Simulation summary

Formula; Case; Method; Remark; O 1s binding energy shift relative to O bonded to C in gas-phase Co(CO)3(NO) (work function of the adsorbate-free surface added) [eV]; O 1s core-level shift minus its initial-state part, both relative to O bonded to C in gas-phase Co(CO)3(NO) and with the adsorbate-free surface work function added [eV]
clean (110) surface of RuAl; O atom (bonded to C) of intact adsorbed Co(CO)3(NO), surface coverage 1.00 nm⁻²; r²SCAN ΔSCF on r²SCAN+rVV10 geometries; "not checked against measurements; at best metastable, as a reacted form is lower; a charge-transfer final state, so the main line may lie higher"; -2.89; -2.39